With harmonic transition-state theory on RPBE//rev-vdW-DF2, we obtain for the reaction Ir(EtCp)(cod)* → Ir(EtCp)* + cod* on Ir(211) precovered with 7.7 CO per nm² (1.82 nm² cell, cod: 1,5-cyclooctadiene) (remark: the path may rise further; only an estimate, as no saddle converged; may be too fast, as any rise to the separated fragments isn't counted) a log10 γ (reaction probability per gas-phase collision with the surface, no blocking by the layer, 300 °C) of -53.5.